Calculated properties

Cs2InAs (Amm2) / r2SCAN+rVV10 / volume 42.6 Å³/atom
calcium gadolinium osmium oxide Ca2GdOsO6 (#12) / r2SCAN / nearest neighbours (Os–O) 1.96 Å / nearest neighbours (Gd–O) 2.24 Å / nearest neighbours (Ca–O) 2.35 Å